We ran ωB97M-V//r2SCAN+rVV10 on atomic Cl adsorbed on a free monolayer of WS2 (coverage 0.72 per nm²) (remark: not checked against measurements) and found that its electronic adsorption energy ΔE_ads, exothermic negative is -0.44 eV and its adsorption energy using one-half the total energy of free Cl2 as the zero is 0.81 eV.

When Si–N bond rupture upon HF attack on the silicon nitride model compound Si(NHSiH3)3-NH2 in aqueous media (microsolvated by 3 extra waters, 1 mol/L etchant, associative route) is calculated with B3LYP-D4/C-PCM (remark: this method missed its lab check; ωB97M-V's Si-N barriers are far below those from measured etch rates), the increase in Gibbs energy at 25 °C across the pair of points setting the barrier in ωB97M-V is 17.7 kJ mol⁻¹.

When Ir grown pseudomorphically on the clean TiN(100) surface is calculated with r2SCAN+rVV10, the lattice misfit of the film to the substrate, relative to the film's own fcc (100) (positive = film under tensile strain) is 10.2 % and the ε_xx = ε_yy relative to bcc (100) at equal atomic volume (positive = tension) is -1.8 %.

We ran r2SCAN ΔSCF on r2SCAN+rVV10 geometries on a Hf atom (bonded to 4 N, and to 2 O of the surface) of intact adsorbed Hf(NMe2)4 on bare (-111) surface of monoclinic HfO2 (surface concentration Γ = 0.76 nm⁻²) (remark: its lab check passed, but had no case like this; less sure for a transition metal in a compound) and found that its Hf 4f7/2 CLS relative to the substrate component is -0.98 eV, its initial-state contribution to the Hf 4f7/2 core-level shift relative to the substrate peak is -0.99 eV and its Hf 4f7/2 core-level shift from the substrate line (final-state part only) is 0.01 eV.

When the gas-phase dissociative electron attachment e⁻ + ZrCp → Zr⁻ + Cp is calculated with ωB97M-V//ωB97X-D3(BJ) (remark: not checked against measurements; a ground state's spin is unsure; an atom's spin-orbit lowering may be too small), the E_th (thermochemical, 0 K) is 3.69 eV.

We ran rev-vdW-DF2 on the reaction O2* → 2 O* on Ru(0001) precovered with 1.3 dmbd per nm² (1.59 nm² cell, dmbd: 2,3-dimethylbutadiene) (remark: this method missed its lab check on clean surfaces' barriers) and found that its reverse barrier height, E_b,rev, from products at infinite separation on the surface is 3.95 eV.

We ran r2SCAN on r2SCAN+rVV10 geometries on the reaction Si-N + H2 → Si-H + H-N of one molecule with one Si-N bond in a-SiN:H ([H] = 20 at.%, cell composition Si44N62H26) (single reaction site picked for a low TS: breaking bond 1.75 Å, first shell of attacked Si 4 N, first shell of leaving N 3 Si, angles to the bond at leaving atom 116° and 133°) (remark: barely checked against measurements; the glass is a bond-switching model; other bonds change too; probably about 0.2 eV too low, to judge by coupled cluster on molecules; the attacked bond doesn't fully break) and found that its E(TS) − E(free molecule) − E(empty glass) is 1.33 eV and its barrier height from the molecule's lowest-energy configuration adjacent to the bond is 1.16 eV.

We ran r2SCAN+rVV10 on toluene adsorbed on α-cristobalite SiO2(101) with 4.9 single silanols per nm² (coverage 0.61 per nm², intact) (remark: this method missed its lab check) and found that its electronic adsorption energy ΔE_ads, exothermic negative is -0.65 eV.

When gaseous Zr(OH)⁺ (triplet, cation of: hydroxozirconium) is calculated with ωB97X-D3(BJ), the ω_harm (mode 1 of 4, numbered by increasing wavenumber) is 450 cm-1, the ω_harm (mode 2 of 4, numbered by increasing wavenumber) is 460 cm-1, the ω_harm (mode 3 of 4, numbered by increasing wavenumber) is 824 cm-1 and the ω_harm (mode 4 of 4, numbered by increasing wavenumber) is 3870 cm-1.

We ran DD-PBE0 on an O vacancy holding one H in amorphous InGaZnO4 (cooled at 3 K/ps) (remark: a learned potential made the glass; not checked against measurements; leaves out sites that trap nothing; some of its traps are shallow in r2SCAN, and may ionise in a larger cell) and found that its standard deviation of the (+1/-1) charge transition level over sites is 0.27 eV and its standard deviation of the (+1/-1) charge transition level over sites, after any downhill hop in each charge state is 0.21 eV.

We ran TASK on r2SCAN+rVV10 geometries on 2H-MoS2:As (P63/mmc, [As] = 7.7×10²⁰ cm⁻³, 2.08% of S sites) (bulk layered host at its undoped r2SCAN+rVV10 lattice constants, regularly spaced neutral dopants, without spin-orbit effects) (remark: not checked against measurements) and found that its Fermi level position below the valence band maximum is 0.378 eV and its energy difference between the conduction band edge and the Fermi level (E_c − E_F) is 1.530 eV.

We ran DFT (r2SCAN) on Hf0.75Zr0.25O2 with the monoclinic P21/c structure, Sc acceptors on 6.25% of the cation sublattice, O-site vacancies (1.56%) providing charge compensation (0 GPa, Hf23Zr7Sc2O63 quasirandom supercell, single configuration) (remark: not checked against measurements) and found that its orientationally averaged ε_∞ is 4.58.